Simulation summary

r2SCAN+rVV10 run on γ-Sr2GeSe4(010)/monoclinic As2Te3(001) finished: W_sep = 0.408 J/m2, d_min (film–substrate) = 2.69 angstrom, dipole-induced potential shift at the interface = -0.818 eV